DFT (r2SCAN) predicts that Ba2Zn3AlGe4 (space group P-4m2) has an interband part of Im ε(ω) at a photon energy of 3 eV of 21 and an interband part of Im ε(ω) at a photon energy of 5 eV of 6.9. DFT (r2SCAN) predicts that MgAg<sub>2</sub>ZnGa (space group P3m1) has an interband part of Im ε(ω) at a photon energy of 0.5 eV of 5.7, an interband part of Im ε(ω) at a photon energy of 0.75 eV of 20, an interband part of Im ε(ω) at a photon energy of 1 eV of 16, an interband part of Im ε(ω) at a photon energy of 1.25 eV of 10, an interband part of Im ε(ω) at a photon energy of 1.5 eV of 11 and an interband part of Im ε(ω) at a photon energy of 2 eV of 26. DFT (r2SCAN) predicts that LaYW<sub>2</sub>C<sub>3</sub> (space group Cm) has an interband part of Im ε(ω) at a photon energy of 3 eV of 10 and an interband part of Im ε(ω) at a photon energy of 5 eV of 8.8. DFT (r2SCAN) predicts that MnPd<sub>7</sub>Sb<sub>2</sub> (space group I4/mmm) has an interband part of Im ε(ω) at a photon energy of 0.5 eV of 57, an interband part of Im ε(ω) at a photon energy of 0.75 eV of 36, an interband part of Im ε(ω) at a photon energy of 1 eV of 24, an interband part of Im ε(ω) at a photon energy of 1.25 eV of 21, an interband part of Im ε(ω) at a photon energy of 1.5 eV of 25 and an interband part of Im ε(ω) at a photon energy of 2 eV of 22. DFT (r2SCAN) predicts that Y<sub>3</sub>PtZn<sub>3</sub>Ge<sub>2</sub> (space group P-62m) has an interband part of Im ε(ω) at a photon energy of 3 eV of 17 and an interband part of Im ε(ω) at a photon energy of 5 eV of 8.9. DFT (r2SCAN) predicts that Ag<sub>5</sub>Ga<sub>4</sub> (space group I4/mmm) has an interband part of Im ε(ω) at a photon energy of 3 eV of 5.8 and an interband part of Im ε(ω) at a photon energy of 5 eV of 2.9. DFT (r2SCAN) predicts that TiCrMnAl (space group F-43m) has an interband part of Im ε(ω) at a photon energy of 3 eV of 18 and an interband part of Im ε(ω) at a photon energy of 5 eV of 7.8. r2SCAN+rVV10 predicts that BaMnZnP (space group P4/nmm) has an interband part of Im ε(ω) at a photon energy of 0.5 eV of 47, an interband part of Im ε(ω) at a photon energy of 0.75 eV of 32, an interband part of Im ε(ω) at a photon energy of 1 eV of 21, an interband part of Im ε(ω) at a photon energy of 1.25 eV of 15, an interband part of Im ε(ω) at a photon energy of 1.5 eV of 12 and an interband part of Im ε(ω) at a photon energy of 2 eV of 8.1. DFT (r2SCAN) predicts that LaRuCuGa<sub>2</sub> (space group P4/nmm) has an interband part of Im ε(ω) at a photon energy of 3 eV of 11 and an interband part of Im ε(ω) at a photon energy of 5 eV of 6.9. DFT (r2SCAN) gives Fe<sub>2</sub>NiB<sub>2</sub> (space group P4/mbm) an interband part of Im ε(ω) at a photon energy of 3 eV of 16 and an interband part of Im ε(ω) at a photon energy of 5 eV of 7.7. DFT (r2SCAN) predicts that Ni<sub>8</sub>AlGe<sub>2</sub> (space group Immm) has an interband part of Im ε(ω) at a photon energy of 3 eV of 9.0 and an interband part of Im ε(ω) at a photon energy of 5 eV of 7.7. DFT (r2SCAN) predicts that YScPtAu (space group P4mm) has an interband part of Im ε(ω) at a photon energy of 0.5 eV of 41, an interband part of Im ε(ω) at a photon energy of 0.75 eV of 22, an interband part of Im ε(ω) at a photon energy of 1 eV of 12, an interband part of Im ε(ω) at a photon energy of 1.25 eV of 8.7, an interband part of Im ε(ω) at a photon energy of 1.5 eV of 8.4 and an interband part of Im ε(ω) at a photon energy of 2 eV of 6.3.